DFT results

| compound | symmetry | method | cell volume per atom [Å³ per atom] |
|---|---|---|---|
| hexagonal InPt₂Sc | P6₃/mmc | DFT-r2SCAN | 19 |
| trigonal C₄K₃Pd₂Rb | P3m1 | r²SCAN+rVV10 | 24 |